Calculated properties

r2SCAN gives Y2Cu2O5 (C2/m) a one-dimensional rms displacement of Y atoms at 298 K of 0.079 angstrom, a one-dimensional rms displacement of Cu atoms at 298 K of 0.074 angstrom and a one-dimensional rms displacement of O atoms at 298 K of 0.098 angstrom. r2SCAN+U predicts that NiZnLa<sub>2</sub>O<sub>6</sub> (R-3, no. 148) has a highest phonon frequency ω<sub>max</sub> of 676 cm⁻¹, an average phonon frequency of 317 cm⁻¹, a first-moment Debye temperature of 608 K, a width of the widest forbidden frequency range between phonon bands of 18 cm⁻¹, a zero-point energy (ZPE) of 59.0 meV per atom and a specific isochoric heat capacity c<sub>v</sub> at T = 298 K of 0.402 J g⁻¹ K⁻¹.